Computed values

HfSnO4 in P-4m2, at 12 GPa by r²SCAN -> volume 10.6 Å³/atom
GeBi2S2Te2 in Imm2, at 6 GPa by PET-MAD-S 1.6 (machine-learned potential) -> volume 26.8 Å³/atom